Calculated properties

Compound & System & Method & Remark & Cu 2p3/2 BE (vs. E_F, one-point calibration to experiment) [eV] & Cu 2p3/2 chemical shift referenced to the substrate's own Cu 2p3/2 line [eV] & Initial-state component of the Cu 2p3/2 binding energy shift with respect to the substrate line [eV] & Final-state contribution to the Cu 2p3/2 core-level shift relative to the substrate peak [eV] \\
\hline
clean (111) surface of copper & surface Cu atom (bonded to H and 9 Cu, and to Ge of the adsorbate; 0.1 Å above the adsorbate-free surface's top heavy atom) beside reacted GeH4 (split into GeH3 (on Cu) and H (on Cu)), coverage 1.14 per nm² & r²SCAN ΔSCF on r²SCAN+rVV10 geometries & its lab check passed, but had no case like this; other products may be lower & 932.89 & 0.08 & 0.09 & -0.01 \\